Computed values

When an isolated system of one neutral silicon atom and one neutral palladium atom (lowest state found, referenced to the free atoms) is calculated with scalar-relativistic ωB97M-V (remark: not checked against measurements), the interaction potential at an internuclear distance of 1.1 Å is 59.71 eV, the interaction potential at an internuclear distance of 1.2 Å is 35.94 eV, the interaction potential at an internuclear distance of 1.3 Å is 21.35 eV, the interaction potential at an internuclear distance of 1.4 Å is 12.04 eV, the interaction potential at an internuclear distance of 1.5 Å is 6.115 eV and the interaction potential at an internuclear distance of 1.6 Å is 2.358 eV. When an isolated pair of neutral Mg and Te atoms (lowest electronic state found, relative to the separate atoms) is calculated with scalar-relativistic PBE0 (remark: not checked against measurements; the basis may hold a barely bound electron too tightly), the interaction potential at an internuclear distance of 0.4 Å is 2231.4 eV. When an isolated system of one neutral platinum atom and one neutral lead atom (lowest state found, referenced to the free atoms) is calculated with scalar-relativistic LDA (remark: not checked against measurements), the interaction potential at an internuclear distance of 0.45 Å is 8271.8 eV, the interaction potential at an internuclear distance of 0.5 Å is 5753.6 eV, the interaction potential at an internuclear distance of 0.6 Å is 3022.0 eV, the interaction potential at an internuclear distance of 0.7 Å is 1704.9 eV, the interaction potential at an internuclear distance of 0.8 Å is 1002.5 eV and the interaction potential at an internuclear distance of 0.9 Å is 609.9 eV. We ran scalar-relativistic CCSD(T) on an isolated pair of neutral Li and C atoms (lowest electronic state found, relative to the separate atoms) (remark: not checked against measurements) and found that its interaction potential at an internuclear distance of 1.2 Å is 2.579 eV, its interaction potential at an internuclear distance of 1.3 Å is 0.585 eV, its interaction potential at an internuclear distance of 1.4 Å is -0.748 eV and its interaction potential at an internuclear distance of 1.5 Å is -1.608 eV. When an isolated system of one neutral boron atom and one neutral thallium atom (lowest state found, referenced to the free atoms) is calculated with scalar-relativistic MP2 (remark: not checked against measurements), the interaction potential at an internuclear distance of 0.2 Å is 6431.2 eV, the interaction potential at an internuclear distance of 0.3 Å is 2632.9 eV, the interaction potential at an internuclear distance of 0.35 Å is 1792.0 eV, the interaction potential at an internuclear distance of 0.4 Å is 1256.7 eV, the interaction potential at an internuclear distance of 0.45 Å is 909.4 eV and the interaction potential at an internuclear distance of 0.5 Å is 676.8 eV. When an isolated system of one neutral helium atom and one neutral lithium atom (lowest state found, referenced to the free atoms) is calculated with scalar-relativistic MP2 (remark: not checked against measurements), the interaction potential at an internuclear distance of 0.05 Å is 1367.3 eV, the interaction potential at an internuclear distance of 0.07 Å is 891.5 eV, the interaction potential at an internuclear distance of 0.1 Å is 548.8 eV, the interaction potential at an internuclear distance of 0.125 Å is 398.1 eV, the interaction potential at an internuclear distance of 0.15 Å is 303.5 eV and the interaction potential at an internuclear distance of 0.2 Å is 195.7 eV. We ran scalar-relativistic PBE0 on an isolated system of one neutral cesium atom and one neutral rhenium atom (lowest state found, referenced to the free atoms) (remark: not checked against measurements; lacks spin-orbit coupling, which matters here) and found that its interaction potential at an internuclear distance of 2 Å is 4.662 eV, its interaction potential at an internuclear distance of 2.2 Å is 2.173 eV, its interaction potential at an internuclear distance of 2.4 Å is 0.870 eV, its interaction potential at an internuclear distance of 2.6 Å is 0.211 eV, its interaction potential at an internuclear distance of 2.8 Å is -0.164 eV and its interaction potential at an internuclear distance of 3 Å is -0.353 eV. We ran scalar-relativistic ωB97M-V on an isolated system of one neutral germanium atom and one neutral technetium atom (lowest state found, referenced to the free atoms) (remark: not checked against measurements) and found that its interaction potential at an internuclear distance of 0.3 Å is 8673.1 eV, its interaction potential at an internuclear distance of 0.35 Å is 5819.1 eV, its interaction potential at an internuclear distance of 0.4 Å is 4030.9 eV, its interaction potential at an internuclear distance of 0.45 Å is 2905.8 eV, its interaction potential at an internuclear distance of 0.5 Å is 2124.7 eV and its interaction potential at an internuclear distance of 0.6 Å is 1113.4 eV. When an isolated system of one neutral iridium atom and one neutral thallium atom (lowest state found, referenced to the free atoms) is calculated with scalar-relativistic PBE0 (remark: not checked against measurements; lacks spin-orbit coupling, which matters here), the interaction potential at an internuclear distance of 1.2 Å is 149.0 eV, the interaction potential at an internuclear distance of 1.3 Å is 96.53 eV, the interaction potential at an internuclear distance of 1.4 Å is 62.34 eV, the interaction potential at an internuclear distance of 1.5 Å is 39.97 eV, the interaction potential at an internuclear distance of 1.6 Å is 25.32 eV and the interaction potential at an internuclear distance of 1.8 Å is 9.367 eV. We ran scalar-relativistic LDA on an isolated system of one neutral calcium atom and one neutral rubidium atom (lowest state found, referenced to the free atoms) (remark: not checked against measurements) and found that its interaction potential at an internuclear distance of 2 Å is 5.109 eV, its interaction potential at an internuclear distance of 2.2 Å is 3.015 eV, its interaction potential at an internuclear distance of 2.4 Å is 1.910 eV, its interaction potential at an internuclear distance of 2.6 Å is 1.272 eV, its interaction potential at an internuclear distance of 2.8 Å is 0.860 eV and its interaction potential at an internuclear distance of 3 Å is 0.578 eV. When an isolated system of one neutral scandium atom and one neutral tantalum atom (lowest state found, referenced to the free atoms) is calculated with scalar-relativistic MP2 (remark: not checked against measurements; lacks spin-orbit coupling, which matters here), the interaction potential at an internuclear distance of 1 Å is 130.8 eV, the interaction potential at an internuclear distance of 1.1 Å is 81.22 eV, the interaction potential at an internuclear distance of 1.2 Å is 50.64 eV, the interaction potential at an internuclear distance of 1.3 Å is 30.48 eV, the interaction potential at an internuclear distance of 1.8 Å is -0.155 eV and the interaction potential at an internuclear distance of 2.2 Å is -1.218 eV. When an isolated system of one neutral phosphorus atom and one neutral zirconium atom (lowest state found, referenced to the free atoms) is calculated with scalar-relativistic r2SCAN (remark: not checked against measurements), the interaction potential at an internuclear distance of 0.2 Å is 10991.7 eV, the interaction potential at an internuclear distance of 0.25 Å is 6734.8 eV, the interaction potential at an internuclear distance of 0.3 Å is 4394.1 eV, the interaction potential at an internuclear distance of 0.35 Å is 3035.3 eV, the interaction potential at an internuclear distance of 0.4 Å is 2190.7 eV and the interaction potential at an internuclear distance of 0.45 Å is 1597.6 eV. We ran scalar-relativistic ωB97M-V on an isolated pair of neutral Li and Cu atoms (lowest electronic state found, relative to the separate atoms) (remark: not checked against measurements) and found that its interaction potential at an internuclear distance of 0.07 Å is 10676.6 eV, its interaction potential at an internuclear distance of 0.1 Å is 6259.2 eV, its interaction potential at an internuclear distance of 0.125 Å is 4375.5 eV, its interaction potential at an internuclear distance of 0.15 Å is 3199.5 eV, its interaction potential at an internuclear distance of 0.2 Å is 1841.4 eV and its interaction potential at an internuclear distance of 0.25 Å is 1128.5 eV. When an isolated system of one neutral gallium atom and one neutral molybdenum atom (lowest state found, referenced to the free atoms) is calculated with scalar-relativistic r2SCAN (remark: not checked against measurements), the interaction potential at an internuclear distance of 0.7 Å is 600.3 eV, the interaction potential at an internuclear distance of 0.8 Å is 356.8 eV, the interaction potential at an internuclear distance of 0.9 Å is 222.8 eV, the interaction potential at an internuclear distance of 1 Å is 142.5 eV, the interaction potential at an internuclear distance of 1.1 Å is 92.05 eV and the interaction potential at an internuclear distance of 1.2 Å is 59.87 eV. When an isolated system of one neutral boron atom and one neutral selenium atom (lowest state found, referenced to the free atoms) is calculated with scalar-relativistic r2SCAN (remark: not checked against measurements), the interaction potential at an internuclear distance of 1.4 Å is -1.769 eV and the interaction potential at an internuclear distance of 1.5 Å is -3.836 eV. When an isolated pair of neutral Na and Sn atoms (lowest electronic state found, relative to the separate atoms) is calculated with scalar-relativistic r2SCAN (remark: not checked against measurements), the interaction potential at an internuclear distance of 2 Å is 1.398 eV, the interaction potential at an internuclear distance of 2.2 Å is -0.038 eV and the interaction potential at an internuclear distance of 2.4 Å is -0.820 eV. We ran scalar-relativistic PBE0 on an isolated system of one neutral krypton atom and one neutral bismuth atom (lowest state found, referenced to the free atoms) (remark: not checked against measurements; lacks spin-orbit coupling, which matters here) and found that its interaction potential at an internuclear distance of 1.8 Å is 14.90 eV, its interaction potential at an internuclear distance of 2 Å is 7.645 eV, its interaction potential at an internuclear distance of 2.2 Å is 4.130 eV, its interaction potential at an internuclear distance of 2.4 Å is 2.472 eV, its interaction potential at an internuclear distance of 2.6 Å is 1.736 eV and its interaction potential at an internuclear distance of 2.8 Å is 0.976 eV. We ran scalar-relativistic r2SCAN on an isolated pair of neutral Li and S atoms (lowest electronic state found, relative to the separate atoms) (remark: not checked against measurements) and found that its interaction potential at an internuclear distance of 1.2 Å is 7.084 eV, its interaction potential at an internuclear distance of 1.3 Å is 3.892 eV, its interaction potential at an internuclear distance of 1.4 Å is 1.596 eV, its interaction potential at an internuclear distance of 1.5 Å is -0.006 eV and its interaction potential at an internuclear distance of 1.6 Å is -1.092 eV. We ran scalar-relativistic r2SCAN on an isolated system of one neutral tin atom and one neutral tellurium atom (lowest state found, referenced to the free atoms) (remark: not checked against measurements) and found that its interaction potential at an internuclear distance of 0.8 Å is 744.6 eV, its interaction potential at an internuclear distance of 0.9 Å is 475.3 eV, its interaction potential at an internuclear distance of 1 Å is 301.1 eV, its interaction potential at an internuclear distance of 1.1 Å is 191.9 eV, its interaction potential at an internuclear distance of 1.2 Å is 123.9 eV and its interaction potential at an internuclear distance of 1.3 Å is 80.99 eV. When an isolated system of one neutral tin atom and one neutral thallium atom (lowest state found, referenced to the free atoms) is calculated with scalar-relativistic ωB97M-V (remark: not checked against measurements; lacks spin-orbit coupling, which matters here), the interaction potential at an internuclear distance of 2 Å is 3.906 eV, the interaction potential at an internuclear distance of 2.2 Å is 0.817 eV, the interaction potential at an internuclear distance of 2.4 Å is -0.792 eV and the interaction potential at an internuclear distance of 2.6 Å is -1.480 eV. When an isolated system of one neutral germanium atom and one neutral arsenic atom (lowest state found, referenced to the free atoms) is calculated with scalar-relativistic PBE0 (remark: not checked against measurements), the interaction potential at an internuclear distance of 2 Å is -2.527 eV. We ran scalar-relativistic PBE0 on an isolated system of one neutral selenium atom and one neutral cesium atom (lowest state found, referenced to the free atoms) (remark: not checked against measurements) and found that its interaction potential at an internuclear distance of 0.7 Å is 917.6 eV, its interaction potential at an internuclear distance of 0.8 Å is 558.3 eV, its interaction potential at an internuclear distance of 0.9 Å is 351.1 eV, its interaction potential at an internuclear distance of 1 Å is 230.5 eV, its interaction potential at an internuclear distance of 1.1 Å is 156.0 eV and its interaction potential at an internuclear distance of 1.2 Å is 107.2 eV. When an isolated system of one neutral oxygen atom and one neutral iron atom (lowest state found, referenced to the free atoms) is calculated with scalar-relativistic MP2 (remark: not checked against measurements; far from CCSD(T), as second order isn't enough), the interaction potential at an internuclear distance of 1.1 Å is 7.683 eV and the interaction potential at an internuclear distance of 1.2 Å is 1.785 eV. We ran scalar-relativistic CCSD(T) on an isolated system of one neutral lithium atom and one neutral neon atom (lowest state found, referenced to the free atoms) (remark: not checked against measurements) and found that its interaction potential at an internuclear distance of 2 Å is 0.216 eV, its interaction potential at an internuclear distance of 2.2 Å is 0.169 eV, its interaction potential at an internuclear distance of 2.4 Å is 0.134 eV, its interaction potential at an internuclear distance of 2.6 Å is 0.104 eV and its interaction potential at an internuclear distance of 2.8 Å is 0.078 eV.